ordered Pd3In1.5Ga0.5Hf (space group Cmmm, #65) was studied in LDA (remark: doubtful: it includes the strain energy of another functional's geometry), where its ΔHf equals -0.64 eV atom⁻¹.
Measurements on SnO2 (tetragonal, P42/mnm) find a formation enthalpy of -580.7 kJ/mol (298 K). SnO2 (space group Pmn2_1, #31) was studied in r2SCAN, where its ΔHf equals -1.69 eV atom⁻¹.
MgAg2SnS4 (space group I-42m, #121) was studied in PET-OMAD-S (machine-learned potential), where its ΔHf equals -0.54 eV atom⁻¹.
Ti3HfCN3 (space group P4/mmm) was studied in SevenNet-l3i5 (machine-learned potential), where its ΔHf equals -1.55 eV atom⁻¹.
MgScPtRh (space group F-43m, #216) was studied in r2SCAN, where its ΔHf equals -1.02 eV atom⁻¹.
Within rSCAN, W2RuAg (space group Cmmm) is found to have a ΔHf of 0.48 eV atom⁻¹.
ordered RbAuSe0.5S1.5 (space group Amm2, #38) was studied in r2SCAN+rVV10 (remark: doubtful: it includes the strain energy of another functional's geometry), where its ΔHf equals -0.73 eV atom⁻¹.
Within HSE06, Sc3RhAl3Si2 (space group P-62m, #189) (remark: doubtful: it includes the strain energy of another functional's geometry) is found to have a ΔHf of -0.98 eV atom⁻¹.
Within BEEF-vdW, ScPt2In (space group I-4m2) is found to have a ΔHf of -0.83 eV atom⁻¹.
Within r2SCAN, AgBiO2 (space group P2_1/m, #11) is found to have a ΔHf of -0.85 eV atom⁻¹.
Na2Mg2SbBi (space group P4mm, #99) was studied in optPBE-vdW, where its ΔHf equals -0.50 eV atom⁻¹.
ordered ZrPtSTe2.5Se0.5 (space group Cm, #8) was studied in r2SCAN, where its ΔHf equals -0.77 eV atom⁻¹.